Calculated properties

IrFeV₆ [#200], substitutional Mn impurity at the Fe site, substitution level 1/4; DFT (PBEsol); electronic density of states near the Fermi level (within about 0.4 eV): 0.803 states/eV per atom
Cu₄ScP₂ [#136], neutral Sc-site vacancy, 28-atom supercell; DFT (r2SCAN); electronic density of states near the Fermi level (within about 0.4 eV): 0.241 states/eV per atom